DFT results

r2SCAN gives Mo3W in Fm-3m, #225 a magnetic moment of 0.0 μB/atom. r2SCAN gives the (0001) face of TiPbTeO6 in P-31c, #163 a surface energy of 0.4 J/m2. r2SCAN gives the (100) surface of Nb6NiCu in Pm-3 a surface energy of 2.5 J/m2. r2SCAN gives the (10-10) surface of Co3Ni4Pt in P-6m2 a surface energy of 2.1 J/m2.